Calculated properties

crystal; space group; system; theory; remark; result; measured
Ba2MnSi2O7; P-42_1m; ion: Cu, by: interstitial, directions: 1; r2SCAN (on a learned potential's structures, which DFT didn't relax again where its forces were small, with any size correction from that potential's own relaxations); here with no correction for the supercell's size; lowest energy barrier for long-range migration of interstitial Cu 0.637 eV; -
LiPt2Bi4; R-3m; -; r2SCAN+D4; -; average volume per atom 25 Å3/atom; -
Sc3HgN; Pm-3m; -; r2SCAN; -; average volume per atom 17 Å3/atom; -
niobium subcarbide; P-3m1; -; rev-vdW-DF2; -; "ρ 7.81 g cm⁻³; decomposition energy (negative if stable) 16 meV per atom; total density of states (TDOS) at E_F 0.41 per eV per atom"; density = 7.85 g/cm³ (Mo2C type, x-ray)